DFT results

In-Ga-Zn oxide (amorphous, 2:3:1 metal atomic ratio), Ga atom (bonded to 4 O; 3.95 Å from the defect) at an O vacancy holding one H (charge +1; as H on metal; the missing O was bonded to 2 Ga and 1 Zn; nearest metals Ga at 1.7 Å, Zn at 2.2 Å, Ga at 2.2 Å, Zn at 2.8 Å and Ga at 3.2 Å)
functional: r²SCAN
remark: such values missed their lab check; a learned potential made the glass; includes a lasting rearrangement of the glass
⁷¹Ga quadrupole coupling constant (C_Q): 13.3 MHz
η (EFG): 0.53

In-Ga-Zn oxide (amorphous, 1:3:2 metal atomic ratio), Ga atom (bonded to 4 O; 3.47 Å from the defect) at interstitial H (charge +1; as a hydroxyl; nearest metals Ga at 2.5 Å, Ga at 2.5 Å, Ga at 3.3 Å, Zn at 3.4 Å and Ga at 3.5 Å)
functional: LAK on r2SCAN geometries
remark: such values missed their lab check; a learned potential made the glass
⁷¹Ga quadrupole coupling constant (C_Q): 23.2 MHz

a-In-Ga-O (cation ratio In:Ga = 2:1), Ga atom (bonded to 5 O; 3.89 Å from the defect) at an O vacancy holding one H (charge -1; as H on metal; the missing O was bonded to 4 In; nearest metals In at 2.1 Å, In at 2.2 Å, In at 2.3 Å, In at 2.4 Å and Ga at 2.7 Å)
functional: LAK on r2SCAN geometries
remark: such values missed their lab check; a learned potential made the glass; it may ionize in a larger cell; metals trap two of the electrons, and in HSE06 such forms are almost never as stable as charge +1
⁷¹Ga quadrupole coupling constant (C_Q): -10.8 MHz

a-In-Ga-O (cation ratio In:Ga = 1:5), Ga atom (bonded to 4 O; 2.68 Å from the defect) at an O vacancy holding one H (charge -1; as H on metal; the missing O was bonded to 1 In and 2 Ga; nearest metals Ga at 1.4 Å, Ga at 1.6 Å, In at 2.4 Å, Ga at 2.9 Å and Ga at 3.4 Å)
functional: LAK on r2SCAN geometries
remark: such values missed their lab check; a learned potential made the glass; metals trap two of the electrons, and in HSE06 such forms are almost never as stable as charge +1
⁷¹Ga quadrupole coupling constant (C_Q): 22.7 MHz

amorphous Ga2O3 (a-Ga2O3), Ga atom (bonded to 5 O; to 4 O without the defect; 3.73 Å from the defect) at an O vacancy holding one H (charge -1; as H on metal; the missing O was bonded to 3 Ga; nearest metals Ga at 1.6 Å, Ga at 1.9 Å, Ga at 2.1 Å, Ga at 3.2 Å and Ga at 3.4 Å)
functional: HSE06 on r2SCAN geometries
remark: such values missed their lab check; a learned potential made the glass; metals trap two of the electrons
⁷¹Ga quadrupole coupling constant (C_Q): -33.9 MHz

a-Ga-Zn-O (cation ratio Ga:Zn = 2:1), Ga atom (bonded to 4 O; 2.95 Å from the defect) at an O vacancy holding one H (charge -1; as H on metal; the missing O was bonded to 2 Ga and 1 Zn; nearest metals Ga at 1.4 Å, Zn at 1.8 Å, Ga at 2.2 Å, Ga at 3.1 Å and Ga at 3.2 Å)
functional: r²SCAN
remark: such values missed their lab check; a learned potential made the glass; metals trap two of the electrons
⁷¹Ga quadrupole coupling constant (C_Q): 20.5 MHz
η (EFG): 0.63

In-Ga-Zn oxide (amorphous, 3:1:1 metal atomic ratio), Ga atom (bonded to 4 O at 1.79 to 1.87 Å), defect-free quenched configuration #8
functional: r²SCAN
remark: such values missed their lab check; a learned potential made the glass
⁷¹Ga quadrupole coupling constant (C_Q): 12.7 MHz
η (EFG): 0.23

a-In-Ga-O (cation ratio In:Ga = 1:1), Ga atom (bonded to 4 O; 3.67 Å from the defect) at an O vacancy holding one H (charge -1; as H on metal; the missing O was bonded to 2 In and 1 Ga; nearest metals Ga at 1.9 Å, In at 2.3 Å, In at 2.5 Å, In at 3.6 Å and Ga at 3.7 Å)
functional: HSE06 on r2SCAN geometries
remark: such values missed their lab check; a learned potential made the glass; it may ionize in a larger cell; metals trap two of the electrons, and in HSE06 such forms are almost never as stable as charge +1
⁷¹Ga quadrupole coupling constant (C_Q): 18.7 MHz

a-Ga-Zn-O (cation ratio Ga:Zn = 1:2), Ga atom (bonded to 4 O; 3.88 Å from the defect) at interstitial H (charge -1; as a hydroxyl; nearest metals Ga at 2.4 Å, Zn at 2.4 Å, Zn at 2.5 Å, Zn at 2.6 Å and Zn at 2.7 Å)
functional: LAK on r2SCAN geometries
remark: such values missed their lab check; a learned potential made the glass; metals trap two of the electrons, and in HSE06 such forms are almost never as stable as charge +1
⁷¹Ga quadrupole coupling constant (C_Q): -19.6 MHz

In-Ga-Zn oxide (amorphous, 2:1:3 metal atomic ratio), Ga atom (bonded to 5 O; to 4 O without the defect; 3.79 Å from the defect) at interstitial H (charge +1; as a hydroxyl; nearest metals Zn at 2.4 Å, Zn at 2.5 Å, In at 2.5 Å, Ga at 2.7 Å and In at 2.7 Å)
functional: HSE06 on r2SCAN geometries
remark: such values missed their lab check; a learned potential made the glass; includes a lasting rearrangement of the glass
⁷¹Ga quadrupole coupling constant (C_Q): 15.0 MHz

amorphous In-Ga-Zn oxide (In:Ga:Zn = 1:4:1), Ga atom (bonded to 6 O at 1.96 to 2.07 Å), defect-free, quenched sample 5
functional: r²SCAN
remark: such values missed their lab check; a learned potential made the glass; the sign means little, as η is near 1
⁷¹Ga quadrupole coupling constant (C_Q): -8.3 MHz
η (EFG): 0.91

amorphous In-Ga-Zn oxide (In:Ga:Zn = 3:2:1), Ga atom (bonded to 4 O; 3.33 Å from the defect) at an O vacancy (charge 0; the missing O was bonded to 1 In and 2 Ga; nearest metals Ga at 1.5 Å, Ga at 1.7 Å, In at 2.7 Å, Ga at 3.3 Å and Zn at 3.6 Å)
functional: r²SCAN
remark: such values missed their lab check; a learned potential made the glass
⁷¹Ga quadrupole coupling constant (C_Q): -9.5 MHz
η (EFG): 0.40

amorphous Ga-Zn oxide (Ga:Zn = 1:5), Ga atom (bonded to 4 O; 3.55 Å from the defect) at an O vacancy (charge +2; the missing O was bonded to 2 Ga and 1 Zn; nearest metals Zn at 2.3 Å, Ga at 2.9 Å, Ga at 2.9 Å, Zn at 3.0 Å and Zn at 3.2 Å)
functional: r²SCAN
remark: such values missed their lab check; a learned potential made the glass; includes a lasting rearrangement of the glass
⁷¹Ga quadrupole coupling constant (C_Q): 11.8 MHz
η (EFG): 0.56

amorphous Ga-Zn oxide (Ga:Zn = 5:1), Ga atom (bonded to 5 O; 3.94 Å from the defect) at interstitial H (charge +1; as a hydroxyl; nearest metals Ga at 2.3 Å, Zn at 2.3 Å, Ga at 2.7 Å, Ga at 3.0 Å and Ga at 3.6 Å)
functional: HSE06 on r2SCAN geometries
remark: such values missed their lab check; a learned potential made the glass
⁷¹Ga quadrupole coupling constant (C_Q): -18.0 MHz

a-Ga-Zn-O (cation ratio Ga:Zn = 1:1), Ga atom (bonded to 4 O; 3.84 Å from the defect) at an O vacancy holding two H (charge 0; as two H on metals; the missing O was bonded to 2 Ga and 1 Zn; nearest metals Ga at 1.8 Å, Ga at 2.1 Å, Zn at 2.1 Å, Ga at 3.5 Å and Zn at 3.7 Å)
functional: HSE06 on r2SCAN geometries
remark: such values missed their lab check; a learned potential made the glass
⁷¹Ga quadrupole coupling constant (C_Q): -25.5 MHz

a-In-Ga-O (cation ratio In:Ga = 1:2), Ga atom (bonded to 4 O; 3.54 Å from the defect) at an O vacancy holding one H (charge +1; as H on metal; the missing O was bonded to 3 Ga; nearest metals Ga at 1.6 Å, Ga at 2.8 Å, Ga at 2.9 Å, In at 3.1 Å and Ga at 3.5 Å)
functional: r²SCAN
remark: such values missed their lab check; a learned potential made the glass; the sign means little, as η is near 1
⁷¹Ga quadrupole coupling constant (C_Q): -16.6 MHz
η (EFG): 0.92